At the harmonic transition-state theory on RPBE//rev-vdW-DF2 level, the surface reaction HCHO(ads) → CH2(ads) + O(ads) on Cp-covered Ir(111) (1.9 Cp nm⁻²) (slab area 1.61 × 10⁻¹⁴ cm² per cell) (remark: the layer has a lower arrangement that the search missed; any barrier to entering the layer is left out) shows a log10 of the reaction probability per collision from the gas (300 °C, if the layer doesn't block it) of -12.0. At the HISS level, a near-interfacial N_i defect in the SiO2-on-Si(001) structure (model #2) (interface 1, 1.3 Å deep in Si, 3 bonded Si neighbours when charged +1, 3 when charged -1) (remark: one site in one model; a metastable level in HSE06; includes a wider rearrangement of the stack; the defect moves or rebonds away from this site; the same calculation in HSE06 missed its lab check) shows a transition level above valence band of Si (+1/0) of 1.01 eV and a transition level above valence band of Si (0/-1) of 1.09 eV. At the HSE06 hybrid DFT level, Zr on Si's site next to Zr on Si's site in α-quartz SiO2 (space group P3221) (net spin 0 μB at charge 0 and 1 μB at charge -1, in a metastable form at charge 0) (remark: the same atoms are lower as another defect; the pair isn't bound at some charges; such energies were too low in their lab check) shows a vertical photoionization energy (electron release from charge -1) of 2.77 eV and a vertical emission energy if radiative (hole capture at charge -1) of 5.06 eV. At the r2SCAN with HSE06 band edges level, the Au_i defect in luzonite Ga0.75Al0.25As (space group #215) (alloy with ordered site occupancies, growth conditions best suited to forming the defect, μ_Au − μ_Au(elemental) = 0 eV) (remark: a lower state may be missing; not checked against measurements) shows a formation energy with Fermi level at valence band top (charge +2) of 2.16 eV, a formation energy with Fermi level at valence band top (charge +1) of 1.68 eV, a formation energy with Fermi level at valence band top (charge 0) of 3.16 eV, a formation energy with Fermi level at valence band top (charge -1) of 4.12 eV and a formation energy with Fermi level in mid gap of 2.52 eV. According to harmonic transition-state theory on rev-vdW-DF2, CH3CHCH2* → CH3CHCH* + H* on the Si-terminated Mo5Si3(110) surface (remark: this method missed its lab check on barriers) has a log10 of the forward rate constant in s⁻¹ (200 °C) of 6.2, a log10 of the forward rate constant in s⁻¹ (300 °C) of 7.3, a log10 of the forward rate constant in s⁻¹ (400 °C) of 8.1, a log10 of the backward rate constant in s⁻¹ (300 °C, per site at unit coverages) of 7.0 and a log10 of the reaction probability per collision from the gas (300 °C) of 0.0. According to r2SCAN-D4/SMD//B3LYP-D4, the reaction of water with Ge(OH)F2-OSiH3 (SiGe oxide cluster model) that breaks the Ge–O bond in aqueous solution (competing associative path, not the lowest found, 3 extra explicit waters, pure water) (remark: this method missed its lab check; rough, as a constrained structure stands in for a saddle) has a Gibbs energy barrier at 25 °C (largest rise from the reactants or any minimum reached first) of 37.3 kJ/mol. According to CCSD(T)//ωB97X-D3(BJ), the vapor-phase oxidative addition (OA) step W(CO)5 + HBr → WHBr(CO)5 (remark: the same calculation in ωB97M-V missed its lab check on activation energies; part of the path wasn't followed, so the barrier may be higher; its basis overbinds saddles with such heavy atoms, so the barrier is probably too low) has a transition-state enthalpy at 298 K (relative to the separated reactants, singlet path, step 2 of 2) of -63.5 kJ/mol. At the ωB97M-V/SMD//B3LYP-D4 level, the first transition state in the aqueous cleavage of the Si-H bond of SiH(GeH3)2-H (a cluster model of SiGe) by OH⁻ with N(CH3)4⁺ (3 further explicit waters, etchant at 1 mol/L, its parts already together, associative path; at this point: Si-O forms) shows a Si-H Wiberg bond order (bond to the leaving group) of 0.94, an intrinsic atomic orbital charge on the central Si of 0.35 e, an intrinsic atomic orbital charge on the leaving H of -0.14 e and a Si-O Wiberg bond order (forming bond) of 0.16. At the G0W0@ωB97X-D3(BJ)//ωB97X-D3(BJ) level, gaseous Si(CF3)F2 (name: difluoro(trifluoromethyl)silicon) (remark: not checked against measurements) shows a binding energy of occupied level 7 (counted from the highest, with levels of like energy grouped) of 17.0 eV, a binding energy of occupied level 8 (counted from the highest, with levels of like energy grouped) of 17.3 eV, a binding energy of occupied level 9 (counted from the highest, with levels of like energy grouped) of 17.7 eV, a binding energy of occupied level 10 (counted from the highest, with levels of like energy grouped) of 18.4 eV, a binding energy of occupied level 11 (counted from the highest, with levels of like energy grouped) of 19.5 eV and a binding energy of occupied level 12 (counted from the highest, with levels of like energy grouped) of 20.5 eV. According to r2SCAN ΔSCF, the Ga_Zr–C_O complex in baddeleyite (zirconium dioxide) (charge -3, on the O site with 4 Zr at 2.15 to 2.27 Å, atom: C with 1 Ga at 1.95 Å and 3 Zr at 2.18 to 2.21 Å, part of the defect) (remark: such values missed their lab check; less sure, as charge may have moved towards the hole) has a core-level C 1s binding-energy shift (relative to interstitial C at charge +4) of -11.79 eV and a final-state (screening) part of the C 1s shift (relative to interstitial C at charge +4) of -1.67 eV. At the PBEsol + harmonic transition-state theory on rescaled r2SCAN geometries and vibrations level, migration of the iodine interstitial in TiAlN2 (titanium aluminum nitride) (space group #141) (I on the N site with that N atom displaced, fastest direction, in the (001) plane, 1 bar I2, dilute limit, no compound formation) (remark: not checked against measurements; the small cell strains the interstitial, raising its energy; the small cell strains the saddle, raising its energy; one saddle of the network is mostly a move of host atoms, with an assumed prefactor; a lower path may have been missed; reaching this path from the most stable site may cost more) shows a log10 of the permeability in atoms/(m s) (100 °C) of -219.7, a log10 of the permeability in atoms/(m s) (400 °C) of -114.4 and a log10 of the permeability in atoms/(m s) (800 °C) of -65.4. At the HISS level, the Ta_Hf–Ba_Hf complex in monoclinic hafnia (total magnetic moment 0 μB for q = -1 and 1 μB for q = -2) (remark: such values missed their lab check) shows a relaxation energy (charge -1, from the geometry of charge -2) of 1.05 eV, a Huang Rhys factor (charge -1, from the geometry of charge -2) of 28, an effective phonon energy (charge -1, along the -1/-2 configuration coordinate) of 31 meV, a relaxation energy (charge -2, from the geometry of charge -1) of 1.03 eV, a Huang Rhys factor (charge -2, from the geometry of charge -1) of 28 and an effective phonon energy (charge -2, along the -1/-2 configuration coordinate) of 30 meV. At the B3LYP-D4/C-PCM with no outer waters level, aqueous [Fe(C2HO4)(H2O)4]⁺ (octahedral, quintet, ligand bound by 2 carboxyl O, protonated at carboxyl O; ligand, in any protonation state: oxalate) shows a shortest bond length from Fe to the ligand's carboxyl O of 2.089 Å, a longest bond length from Fe to the ligand's carboxyl O of 2.250 Å, a shortest bond length from Fe to water of 2.131 Å and a longest bond length from Fe to water of 2.158 Å. At the HSE06 hybrid DFT level, the O_N–Li_Al complex in w-aluminum nitride (charge 0, spin 1/2, about Cs symmetry, nucleus: Li with 3 N at 1.92 to 2.35 Å and 1 O at 2.03 Å, part of the defect, 2.35 Å from the atom with the most spin) shows an isotropic ⁷Li hyperfine coupling a of -8.11 MHz, an axial ⁷Li hyperfine coupling b (A∥ = a + 2b) of 2.70 MHz, a net spin on the atom (in its Voronoi cell) of 0.023 electrons, a net s spin on the atom (in its PAW sphere) of -0.001 electrons and a net p spin on the atom (in its PAW sphere) of 0.002 electrons. According to PBEsol on HSE06 geometries, the Cr_Al defect in α-aluminum oxide (charge +1, spin 1, about C1 symmetry, nucleus: Al with 6 O at 1.83 to 2.01 Å, 2.83 Å from the atom with the most spin, mean of 2 alike) (remark: the isotropic part lacks core polarization) has an isotropic ²⁷Al hyperfine coupling a of 6.22 MHz and an axial ²⁷Al hyperfine coupling b (A∥ = a + 2b) of 1.01 MHz. At the DD-PBE0 on HSE06 geometries level, the Be_Si defect in 4H-silicon carbide (4H polytype, charge 0, spin 1, on the hexagonal site of Si, about Cs symmetry, nucleus: Si with 4 C at 1.87 to 1.90 Å, 1.87 Å from the atom with the most spin, mean of 2 alike, the lower in isotropic coupling's size of 2 such) shows a net spin on the atom (in its Voronoi cell) of 0.008 electrons.